First-principles data

Formula  Symmetry  Method  Result
Cs2CaCdBr6  Fm-3m  DFT (r2SCAN)  volume 36 Å³ per atom
rhombohedral TlMnF6  #148  AM05  magnetic moment 0.5 μB per atom